Simulation summary

We ran HSE06 + spin-orbit coupling on Ag4Hg3Sn2Se9 (P1) and found that its intrinsic conductivity normalised by the relaxation time τ at 600 K is 0.00040 ×10¹⁸ per Ω m s and its intrinsic conductivity normalised by the relaxation time τ at 900 K is 0.017 ×10¹⁸ per Ω m s.

When rhombohedral ordered Cd₀.₅Zn₀.₅Se₀.₅S₀.₅ (#160) is calculated with r²SCAN + spin-orbit coupling (remark: The undoped crystal's own electrons and holes change the coefficient by 10 μV/K or more up to 10¹⁸ per cm³ at 900 K, and the second set's often at heavier doping and lower temperature too. Those values hang on the gap, and on giving electrons and holes the same relaxation time. r2SCAN usually makes a gap too narrow. HSE06 gives these bands a gap of 1.49 eV), the intrinsic conductivity normalised by the relaxation time τ at 600 K is 0.00021 ×10¹⁸ per Ω m s and the intrinsic conductivity normalised by the relaxation time τ at 900 K is 0.010 ×10¹⁸ per Ω m s.